Relaxed structures from a DFT study of C on Mg's site in MgZnO2 (Pmc21)

They can include metastable forms and reference structures, such as a clean host or a free molecule. Learned potentials proposed many of the starting structures, and made any amorphous part.

A periodic cell (CMg15O32Zn16, charge +2), relaxed in HSE06 with forces of up to 0.25 eV/Å left:
64
Lattice="-6.5291 5.614 5.1527 -6.5291 5.614 -5.1527 -6.5291 -5.614 5.1527" pbc="T T T"
O -6.512 5.214 -4.711
Mg -6.516 4.736 -2.646
Mg -9.785 4.656 -2.547
O -8.11 3.786 -2.023
O -4.921 3.788 -2.023
O -9.743 6.552 -2.002
Mg -9.847 0.905 -0.016
Mg -3.185 0.903 -0.016
Mg -6.515 0.975 0.012
Zn -11.498 3.749 -0.023
Zn -8.125 3.751 -0.012
Zn -4.908 3.752 -0.013
Mg -13.043 6.598 -0.01
Mg -9.786 6.559 0.006
Zn -11.296 9.354 -0.043
O -11.858 1.604 0.425
O -8.22 1.861 0.566
O -4.811 1.862 0.566
O -9.837 4.636 0.557
O -13.044 4.715 0.633
O -11.42 7.526 0.59
O -6.516 4.698 0.713
Mg -6.514 -0.942 2.539
Mg -9.803 4.636 2.538
Mg -9.776 -0.958 2.603
Zn -14.614 1.831 2.622
Zn -11.472 1.831 2.628
Zn -8.155 1.874 2.553
Zn -4.875 1.875 2.553
Mg -13.045 4.669 2.614
Zn -14.664 7.496 2.599
Zn -11.424 7.497 2.6
Mg -6.515 4.654 2.696
O -14.671 3.699 3.14
O -11.418 3.7 3.14
O -8.127 -1.872 3.179
O -4.904 -1.874 3.18
O -9.815 0.937 3.152
O -6.515 0.928 3.157
O -8.165 3.761 3.177
O -4.867 3.761 3.178
O -16.311 6.509 3.176
O -13.044 6.541 3.19
O -9.778 6.509 3.175
O -13.044 0.907 3.253
C -6.516 -4.681 5.118
Zn -8.065 -1.853 5.128
Zn -8.268 3.738 5.109
Mg -13.044 0.925 5.2
Mg -9.775 0.945 5.16
Zn -14.66 3.711 5.156
Zn -11.43 3.713 5.157
O -7.7 -4.013 5.576
O -9.725 -0.977 5.711
O -8.139 1.91 5.742
O -13.045 4.689 5.722
O -14.665 1.825 5.825
O -11.424 1.827 5.825
O -16.286 4.685 5.78
O -9.804 4.684 5.782
Mg -9.757 -0.979 7.692
Zn -14.72 1.884 7.789
Zn -11.367 1.885 7.788
O -13.046 0.91 8.835

A periodic cell (CMg15O32Zn16), relaxed in HSE06 with forces of up to 0.17 eV/Å left:
64
Lattice="-6.5291 5.614 5.1527 -6.5291 5.614 -5.1527 -6.5291 -5.614 5.1527" pbc="T T T"
O -6.144 5.151 -4.136
Mg -6.456 4.756 -2.09
O -4.812 3.732 -1.979
O -8.158 3.803 -2.022
O -9.779 6.565 -2.04
Mg -6.485 0.985 -0.055
Mg -9.83 6.637 -0.063
Mg -3.251 0.817 -0.023
Mg -9.796 1.016 -0.043
Zn -8.252 3.727 -0.019
Zn -4.808 3.7 -0.008
Zn -11.437 3.766 -0.027
Zn -11.393 9.459 -0.009
O -6.507 4.59 0.416
C -0.736 -0.18 0.455
O -8.113 1.857 0.522
O -9.798 4.799 0.533
O -4.802 1.84 0.573
O -11.231 2.031 0.638
O -13.051 4.811 0.569
O -11.442 7.588 0.55
O -1.322 0.942 0.734
Mg -6.581 4.61 2.445
Mg -3.285 -0.953 2.539
Mg -9.791 -0.928 2.497
Mg -6.509 -0.937 2.497
Zn -8.197 1.825 2.492
Zn -11.46 1.864 2.517
Mg -13.072 4.702 2.536
Mg -9.847 4.671 2.48
Zn -11.409 7.496 2.544
Zn -14.679 7.552 2.512
Zn -4.891 1.892 2.554
Zn -14.574 1.804 2.787
O -14.703 3.734 3.042
O -8.227 3.715 3
O -8.154 -1.85 3.143
O -6.521 0.933 3.128
O -11.464 3.799 3.108
O -16.286 6.565 3.135
O -13.054 6.579 3.124
O -4.919 -1.827 3.151
O -9.777 0.891 3.176
O -4.947 3.788 3.167
O -9.79 6.534 3.179
O -12.978 1.028 3.474
Zn -8.123 -1.484 5.005
Zn -8.326 3.8 4.97
Mg -9.804 1.019 5.126
Mg -6.518 1.071 5.093
Zn -11.525 3.707 5.067
Zn -14.698 3.794 5.065
Mg -13.051 0.997 5.502
O -14.784 1.96 5.674
O -8.153 1.959 5.661
O -9.962 4.628 5.741
O -16.297 4.75 5.689
O -13.104 4.734 5.692
O -9.763 -0.894 5.761
O -11.353 1.919 5.753
Mg -9.817 -0.92 7.734
O -13.079 0.901 7.689
Zn -14.723 1.873 7.689
Zn -11.422 1.896 7.76

A periodic cell (CMg15O32Zn16, charge +2), relaxed in DD-RSH-CAM with forces of up to 0.30 eV/Å left:
64
Lattice="-6.5291 5.614 5.1527 -6.5291 5.614 -5.1527 -6.5291 -5.614 5.1527" pbc="T T T"
O -6.513 5.221 -4.699
Mg -9.777 4.665 -2.559
Mg -6.514 4.751 -2.613
O -8.111 3.79 -2.023
O -4.918 3.79 -2.023
O -9.739 6.548 -1.993
Mg -9.832 0.888 -0.03
Mg -3.199 0.888 -0.029
Mg -6.516 0.964 0.004
Zn -8.134 3.747 -0.006
Zn -4.897 3.747 -0.006
Zn -11.497 3.768 -0.036
Mg -9.784 6.552 0.011
Zn -11.294 9.361 -0.047
O -11.876 1.6 0.412
O -8.217 1.851 0.564
O -4.814 1.851 0.563
O -9.835 4.639 0.566
O -13.045 4.725 0.62
O -11.419 7.523 0.579
O -6.515 4.688 0.717
Mg -6.516 -0.935 2.541
Mg -9.802 4.641 2.538
Mg -9.783 -0.949 2.593
Zn -14.609 1.832 2.638
Zn -11.479 1.831 2.64
Zn -8.162 1.866 2.554
Zn -4.868 1.866 2.554
Mg -13.044 4.67 2.595
Zn -14.658 7.5 2.592
Zn -11.431 7.5 2.591
Mg -6.516 4.645 2.695
O -14.668 3.709 3.138
O -11.419 3.709 3.139
O -8.135 -1.862 3.17
O -4.898 -1.863 3.169
O -9.821 0.934 3.161
O -6.515 0.93 3.157
O -8.166 3.759 3.172
O -4.866 3.759 3.172
O -16.303 6.51 3.176
O -13.044 6.533 3.189
O -9.787 6.51 3.177
O -13.044 0.911 3.28
C -6.516 -4.694 5.119
Zn -8.065 -1.84 5.116
Mg -6.515 0.988 5.137
Zn -8.268 3.744 5.106
Mg -13.045 0.914 5.221
Mg -9.775 0.937 5.164
Zn -14.652 3.712 5.16
Zn -11.437 3.713 5.161
O -7.682 -4.018 5.567
O -9.726 -0.974 5.721
O -8.141 1.908 5.733
O -13.044 4.693 5.733
O -14.665 1.823 5.825
O -11.424 1.823 5.824
O -16.28 4.685 5.774
O -9.809 4.684 5.774
Mg -9.758 -0.973 7.693
Zn -14.729 1.885 7.796
Zn -11.359 1.886 7.794
O -13.045 0.905 8.851

A periodic cell (CMg15O32Zn16), relaxed in DD-RSH-CAM with forces of up to 0.20 eV/Å left:
64
Lattice="-6.5291 5.614 5.1527 -6.5291 5.614 -5.1527 -6.5291 -5.614 5.1527" pbc="T T T"
O -6.176 5.141 -4.129
Mg -6.46 4.758 -2.098
O -4.815 3.743 -1.977
O -8.161 3.805 -2.011
O -9.786 6.561 -2.02
Mg -6.488 0.974 -0.054
Mg -9.834 6.637 -0.055
Mg -3.265 0.795 -0.031
Mg -9.782 1.013 -0.043
Zn -8.245 3.727 -0.011
Zn -4.809 3.694 -0.009
Zn -11.423 3.774 -0.027
Zn -11.392 9.469 -0.013
O -6.504 4.584 0.416
C -0.76 -0.194 0.474
O -8.103 1.851 0.519
O -9.795 4.808 0.535
O -4.803 1.828 0.571
O -13.044 4.817 0.569
O -11.445 7.594 0.553
O -11.17 2.053 0.657
O -1.347 0.912 0.757
Mg -6.581 4.629 2.437
Mg -9.795 -0.915 2.504
Mg -6.504 -0.927 2.5
Mg -3.284 -0.948 2.541
Zn -8.189 1.829 2.488
Zn -11.448 1.869 2.527
Mg -13.064 4.704 2.532
Mg -9.842 4.68 2.47
Zn -14.68 7.55 2.519
Zn -11.411 7.504 2.55
Zn -4.888 1.892 2.557
Zn -14.584 1.803 2.81
O -8.226 3.722 2.993
O -8.155 -1.836 3.13
O -4.916 -1.825 3.145
O -6.519 0.936 3.137
O -14.697 3.746 3.055
O -11.455 3.811 3.113
O -16.288 6.56 3.137
O -13.052 6.575 3.13
O -9.768 0.896 3.184
O -4.945 3.797 3.154
O -9.788 6.536 3.177
O -12.979 1.02 3.467
Zn -8.116 -1.465 4.992
Zn -8.367 3.761 4.961
Mg -9.811 0.999 5.126
Mg -6.513 1.07 5.097
Zn -11.531 3.708 5.072
Zn -14.705 3.802 5.077
Mg -13.049 0.986 5.487
O -11.353 1.91 5.734
O -8.162 1.931 5.662
O -14.784 1.956 5.654
O -9.971 4.622 5.744
O -13.103 4.732 5.701
O -16.303 4.753 5.702
O -9.761 -0.9 5.757
O -13.079 0.911 7.646
Mg -9.809 -0.917 7.724
Zn -14.721 1.88 7.665
Zn -11.419 1.896 7.737
